With vdW-DF2, we obtain for hexafluoroacetylacetone (enol) adsorbed on bare θ-TaN(0001), ending in Ta (coverage 1.12 per nm², intact) (remark: the surface is metastable, as it has a lower form; at best metastable, as a reacted form is lower in r2SCAN+rVV10) a shortest bond from adsorbate O to surface Ta of 2.14 Å.